DFT results

Crystal & Space group & Functional & Formation energy [eV per atom] & expt. \\
\hline
cubic YNi4Hg & F-43m, no. 216 & r²SCAN & -0.30 & - \\
CaIn2S4 & R-3m & r2SCAN+rVV10 & -1.21 & - \\
triclinic Na7Re2N7 & P1, no. 1 & r²SCAN & -0.41 & - \\
tetragonal dipotassium monoxide & I4_1/amd, no. 141 & r²SCAN & -1.08 & K2O (cubic, Fm-3m): formation enthalpy = -363 kJ/mol, or -1.25 eV/atom \\
monoclinic K4Ni3O6 & C2/m, no. 12 & r²SCAN & -1.40 & - \\
Cs3Ag2O4 & Cmcm & r²SCAN & -0.90 & - \\
tetragonal MgZr & P4/nmm, no. 129 & r²SCAN & -0.02 & - \\
CsAgCl3 & Pm-3m & r2SCAN+rVV10 & -1.41 & - \\
PbZn4HfO8 & C2/m & r²SCAN & -1.88 & - \\
rhombohedral YPdO2 & R-3m, no. 166 & PBEsol & -2.17 & - \\
orthorhombic CuHgSeI & P2_12_12_1, no. 19 & HSE06+D3 & -0.28 & - \\
tetragonal Ta2W3Os4 & I4/mmm, no. 139 & r²SCAN & 0.06 & - \\
trigonal Mg3MnC & P3m1, no. 156 & r²SCAN & 0.09 & - \\
KCuAu2S2 & P2/c & r²SCAN & -0.55 & - \\
Li2CoGeO4 & Pmn21 & r²SCAN & -1.89 & - \\
ScNiRhGa4 & P4/mmm & r²SCAN & -0.64 & - \\
cubic CaAg3Fe4O12 & Im-3, no. 204 & r²SCAN & -1.25 & - \\
tetragonal CoZnGa2 & P4_2nm, no. 102 & PBE & -0.20 & - \\
orthorhombic YbPtIn2 & Cmcm, no. 63 & r²SCAN & -0.84 & - \\
(NH4)2BeF4 & Pnma & r2SCAN+rVV10 & -1.50 & - \\
CrB2O6 & I41 & r²SCAN & -2.08 & - \\
tetragonal Mn6FeGe2 & P4_2/mnm, no. 136 & r²SCAN & -0.08 & - \\
hexagonal Ti7O9 & P-6, no. 174 & PBE & -2.74 & - \\
CsNaSn2Se5 & Cc & r2SCAN+rVV10 & -0.80 & - \\